PBEsol on HSE06 geometries predicts that interstitial Co in zinc-blende GaAs [F-43m] (charge +1, spin 1, about Td symmetry, nucleus: Ga with 4 As at 2.45 to 2.46 Å, 8.39 Å from the atom with the most spin, mean of 24 alike) has an atomic spin population (Voronoi partitioning) of 0.001 electrons.

optB88-vdW//rev-vdW-DF2 gives Mo(PhEt)2 adsorbed on Mo(321) precovered with 0.6 PhEt per nm² (1.67 nm² cell, PhEt: ethylbenzene) (remark: the same calculation in rev-vdW-DF2 missed its lab check on clean surfaces; an adsorbate's ring lies on the surface, and has nearly left its metal) an E_ads (negative if bound) of -5.40 eV and an adsorption energy relative to that on the clean surface (positive = destabilized) of 0.13 eV.